Simulation summary

am-InGaZnO4, Zn atom (bonded to 4 O; 3.39 Å from the defect) at an O vacancy holding one H (charge +1; as H on metal; the missing O was bonded to 1 In, 1 Ga and 2 Zn; nearest metals Ga at 2.0 Å, Zn at 2.2 Å, Zn at 2.4 Å, In at 3.0 Å and Ga at 3.1 Å) / DFT (r2SCAN) (remark: not checked against measurements; a learned potential made the glass; without the cell's charged background, about 0.2 eV higher per unit of positive charge; with the core hole its sign may differ) / initial-state ΔBE(Zn 1s) vs. the Zn mean in the defect-free film: 0.37 eV / initial-state contribution to the Zn 1s binding energy shift, referenced to the same atom with no defect present: 0.15 eV